{"formula": "Ir interstitial in a-GeO2", "case": "Fermi level in the centre of the gap", "xc": "r²SCAN+rVV10 on r²SCAN geometries", "remark": "not checked against measurements; a learned potential made the glass", "equilibrium charge state [e]": 1}
{"formula": "one Ar atom on free-standing graphene with a divacancy rebuilt as three pentagons and three heptagons", "xc": "RPBE-D3(0) on r²SCAN+rVV10 geometries", "remark": "r2SCAN+rVV10 missed its lab check on the few such cases measured", "physisorption energy (negative if bound) [eV]": -0.078}